Calculations on KSnO3 (P4mm) (under +5.4% shear between [100] and [001]) with r2SCAN meta-GGA yield a calculated energy gap of 0.0 eV.

Calculations on strontium aluminum niobate (Sr2AlNbO6) (P4/mmm) with HSE06 hybrid DFT yield a calculated energy gap of 1.8 eV.